Simulation summary

Formula & Symmetry & Case & Method & Remark & Result \\
\hline
gas-phase dissociation BMe2(SiMe3)⁺ → BMe(SiMe3)⁺ + CH3 & - & - & ωB97M-V//ωB97X-D3(BJ) & not checked against measurements & 0 K dissociation energy 2.20 eV \\
HfSiO$_{4}$ (hafnium silicate) & I4$_{1}$/amd & Mn substitutional on Hf, net spin 4 μB at charge +1 and 3 μB at charge 0 & DFT-HSE06 & the spin is unsure; such values missed their lab check & luminescence band width at 0 K for capture of an electron by the defect with charge +1 0.59 eV \\
an In vacancy with added 2 H near the interface of amorphous HfO2 on amorphous In2O3 & - & 0.8 Å into the amorphous In2O3 from interface 1 & HISS & one site in one model; a metastable level in HSE06; the same calculation in HSE06 missed its lab check & thermodynamic transition level ε(0/-1) relative to the valence band maximum of amorphous In$_{2}$O$_{3}$ 1.28 eV \\
monoclinic ZrO2 & P21/c & F on O's site next to Sr on Zr's site, charge 0, spin 1/2, on the O site with 3 Zr at a mean 2.09 Å, about C1 symmetry, nucleus: Zr with 7 O at 1.99 to 2.37 Å, 2.12 Å from the atom with the most spin & DFT-HSE06 & this charge is never the stable one; the isotropic part is numerically unsure by about 3 MHz; the isotropic part lacks core polarization & A(⁹¹Zr) principal value (smallest in magnitude) 12.1 MHz; ⁹¹Zr principal hyperfine coupling constant of intermediate magnitude 14.6 MHz; largest-magnitude principal value of the ⁹¹Zr hyperfine tensor 16.2 MHz \\
clean rutile GeO$_{2}$(110) surface & - & reaction Ge* + 4 Hhfac(g) → Ge vacancy holding 4 H + Ge(hfac)4(g) at a top Ge atom (originally bonded to 5 O), 1.43 nm² cell & RPBE//r2SCAN+rVV10 & r2SCAN+rVV10 missed its lab check on which materials etch; sensitive to the slab's thickness & ΔE$_{overall}$ per atom removed 1.10 eV \\
thermal ALD of Ni on Ni(111) from Ni(EtCp)2, then NH3, then H2 & - & doses: 10 Pa for 2 s then 100 Pa for 10 s then 100 Pa for 10 s, with 5 s purges & a mean-field microkinetic model on rev-vdW-DF2 (worse than guessing on published processes) & this model missed its lab check; the model has no sink for the precursor's carbon, so any that stays limits growth; self-limited growth & net Ni gain per ALD cycle at a substrate temperature of 400 °C 1.8 atoms/nm² \\
extra silver atom in fluorosilicate glass (SiOF) with F content of 7% & - & charge +1, mean over cells' lowest sites & DFT-r2SCAN & this method missed its lab check; the glass is a bond-switching model & d$_{min}$(Ag–X), X = any neighbouring atom 2.37 angstrom \\
bixbyite indium oxide & - & H at an interstitial site complexed with a N substitutional on O, net spin 1 μB at charge +3 and 0 μB at charge +2, in a metastable form at charge +2 & HISS & it has rearranged away from the named sites; one charge is never the lowest (negative U); the pair isn't bound at some charges; the carrier changes its orbital on the way; such barriers missed their lab check, and real ones can be far lower & classical electron trapping barrier from configuration-coordinate potential energy curves, defect charge +3 before capture 0.00 eV; ΔE$_{b}$ for e⁻ capture (Marcus), initial charge state +3 0.00 eV \\
β-gallium oxide & C2/m & Pd substitutional on Ga, charge -1, spin 1, on the Ga site with 6 O at a mean 2.00 Å, about Cs symmetry, nucleus: O with 2 Ga at 1.80 to 1.89 Å and 1 Pd at 2.16 Å, 2.16 Å from the atom with the most spin, mean of 2 alike & DFT-HSE06 & - & smallest-magnitude principal value of the ¹⁷O hyperfine tensor -26.8 MHz; ¹⁷O A-tensor eigenvalue of intermediate magnitude -26.9 MHz; ¹⁷O principal hyperfine coupling constant (largest in magnitude) -53.8 MHz; core-polarization contribution to the ¹⁷O isotropic hyperfine coupling constant 6.77 MHz \\
Ru$_{2}$Al$_{3}$ & I4/mmm & Ge substitutional on Al, the lowest of the inequivalent sites, rich limits set by the pure elements or spontaneous vacancies, ignoring other compounds & optB86b-vdW on r2SCAN geometries & not checked against measurements & dissolution energy of Ge from bulk Ge (Ru-rich) -0.61 eV; dissolution energy of Ge from bulk Ge (Al-rich) 0.50 eV \\
alpha-gallium nitride & - & Ca substitutional on Ga complexed with a B substitutional on Ga, net spin 2 μB at charge +1 and 1 μB at charge 0 & DFT-HSE06 & the same atoms are lower as another defect; from an extrapolated curve; such values missed their lab check & E$_{rel}$ (q = +1, from the q = 0 geometry) 0.51 eV; S (q = +1, from the q = 0 geometry) 14 \\
α-AlF$_{3}$(01$\bar{1}$2) at its sixfold-coordinated site & - & ligand transfer F* + SnCl4 → Cl* + SnFCl3, which hands Cl to a top Al atom (originally bonded to 6 F), 1.92 nm² cell & HSE06-D3(BJ)//r2SCAN+rVV10 & not checked against measurements & E$_{ads}$ of the reactant prior to reaction (more negative = stronger binding) -1.29 eV; ΔE$_{rxn}$ (separated reactants → separated products) 0.68 eV; reaction energy to the adsorbed products, referenced to the separated reactants, excluding desorption -1.23 eV; desorption energy of the gaseous reaction product 1.91 eV \\